Crystal  Symmetry  Case  lab value  Method  Remark  Surface formation energy [J/m²]
MnP-type PdGe (010)  -  t$_{film}$ = 3.5 Å  -  PET-OMAD-S (machine-learned potential)  -  1.11
trigonal GaAlNAs (11-20)  P3m1, #156  t$_{film}$ = 5.3 Å  -  DFT-LDA  doubtful: it includes the strain energy of another functional's geometry  0.57
cubic LaO (110)  Fm-3m, #225  t$_{film}$ = 5.4 Å  -  GGA-PBE  doubtful: it includes the strain energy of another functional's geometry  1.27
beta-CoAl (110)  -  t$_{film}$ = 10.1 Å  -  DFT-LDA  doubtful: it includes the strain energy of another functional's geometry  2.55
3R-CuInO$_{2}$ (10-10)  -  t$_{film}$ = 4.8 Å  -  GGA-PBEsol  -  1.46
monoclinic GaNbSi$_{2}$ (001)  P2$_{1}$, #4  t$_{film}$ = 10.0 Å  -  GGA-PBEsol  -  0.98
cubic Cr (111)  Im-3m, #229  t$_{film}$ = 11.4 Å  Cr (Im-3m): mean surface energy = 2.3 J/m² (solid-vapor, at the melting point)  ADP (force field)  -  2.46
Nb2W3Mo2  C2/m  (100) surface, 4.9 Å film  -  PET-OMat-S (machine-learned potential)  -  2.85
tetragonal TiRuNiAl (110)  P4mm, #99  t$_{film}$ = 4.3 Å  -  GGA-PBEsol  -  2.13
tetragonal Sr$_{2}$ZrTiO$_{6}$ (100)  I4/m, #87  t$_{film}$ = 11.4 Å  -  SevenNet-0 (machine-learned potential)  -  0.91
GaSb-I (110)  -  t$_{film}$ = 4.4 Å  -  r²SCAN  -  0.46
trigonal InAl$_{2}$N$_{2}$As (11-20)  P3m1, #156  t$_{film}$ = 5.2 Å  -  SevenNet-l3i5 (machine-learned potential)  -  0.66
rhombohedral Hf$_{2}$CO (10-10)  R-3m, #166  t$_{film}$ = 5.6 Å  -  r²SCAN  doubtful: it includes the strain energy of another functional's geometry  2.61
rock salt ZrN (001)  Fm-3m, #225  t$_{film}$ = 11.4 Å  -  GGA-PBEsol  -  1.60
MgZnO2  R3m  (11-20) surface, 8.1 Å film  -  PET-OMat-S (machine-learned potential)  -  1.12
CrB-type NiB (001)  -  t$_{film}$ = 10.4 Å  -  PET-OMAD-S (machine-learned potential)  -  2.65